Calculated properties

## HgC4N2H4Br2 (C2/m)
r²SCAN+rVV10 results
slope of Eg versus pressure: -99.4 meV/GPa
calculated volumetric deformation potential of the energy gap: 1.80 eV
calculated rate of change of the minimum vertical gap with the natural logarithm of volume: 1.79 eV
inverse volume compressibility: 18.1 GPa

## NiBi3 (P2_1/m)
r²SCAN+rVV10 results
DOS at EF with SOC: 0.43 per eV per atom

## LuCoI (P-3m1)
r²SCAN+rVV10 results
shortest Co–Co bond length: 2.27 angstrom
minimum Lu–Co interatomic distance: 2.85 angstrom
minimum Lu–I interatomic distance: 3.09 angstrom

## Na3Fe3(PO4)4 (C2/c)
r²SCAN+U results
magnetization M: 0.0 Bohr magnetons per atom

## KHg2 (Imma)
r²SCAN results
elastic stiffness constant C44: 7.8 GPa
elastic stiffness constant C55: 6.9 GPa
elastic stiffness constant C66: 7.3 GPa

## Gd3(BO3)2F3 (C2/c)
r²SCAN results
B/G ratio: 2.43
speed of longitudinal sound waves: 5.66 km/s
transverse wave speed cT: 2.92 km/s
mean sound speed: 3.27 km/s
θD: 430 K
κ_min: 1.2 W/m·K

## LiCa2MnH6 (Fm-3m)
r²SCAN results
minimum Mn–H interatomic distance: 1.68 angstrom
minimum Li–H interatomic distance: 1.87 angstrom
minimum Ca–H interatomic distance: 2.52 angstrom

## TiPdPtIn (F-43m)
r²SCAN results
interband ε2 at 0.5 eV: 44
interband ε2 at 0.75 eV: 59
interband ε2 at 1 eV: 26
interband ε2 at 1.25 eV: 21
interband ε2 at 1.5 eV: 20
interband ε2 at 2 eV: 17

## Ca2Mg17 (R-3m)
r²SCAN results
enthalpy of formation: 0.0 eV/atom

## K2Cd2OSe2 (C2/m)
r²SCAN+rVV10 results
enthalpy of formation: -1.2 eV/atom

## La2Pd2SnP (P-6m2)
r²SCAN results
ρ × λ (worst axis): 58.8 ×10⁻¹⁶ Ω m²

## NpRhIr2B2 (Cmmm)
r²SCAN results
6d-projected local density of states at the Fermi level per eV per neptunium atom: 0.20
5f-projected local density of states at the Fermi level per eV per neptunium atom: 0.50
4d-projected local density of states at the Fermi level per eV per rhodium atom: 0.35
5d-projected local density of states at the Fermi level per eV per iridium atom: 0.44
2p-projected local density of states at the Fermi level per eV per boron atom: 0.16

## La4RuIn12 (Im-3m)
r²SCAN results
principal component of the electric field gradient at the lanthanum site: 4.61 ×10²¹ V/m²
electric field gradient asymmetry η at the lanthanum nucleus: 0.00
magnitude of the La quadrupole coupling constant: 23.0 MHz
highest-frequency La NQR line: 4.92 MHz
principal component of the electric field gradient at the ruthenium site: 0.00 ×10²¹ V/m²

## GaAl2N3 (Cc)
r²SCAN results
elastic stiffness constant C46: -53.0 GPa

## Rb5AsSe4Cl2 (Amm2)
r²SCAN+SOC results
VB spin splitting: 3 meV
k-linear spin-splitting coefficient of the valence band: 0.10 eV Å
conduction-band spin splitting: 0.00 meV

## C14H12N2O6 (P21/c)
r²SCAN+rVV10 results
principal component of the electric field gradient at the nitrogen site: -2.40 ×10²¹ V/m²
electric field gradient asymmetry η at the nitrogen nucleus: 0.24
magnitude of the N quadrupole coupling constant: 1.19 MHz
highest-frequency N NQR line: 0.962 MHz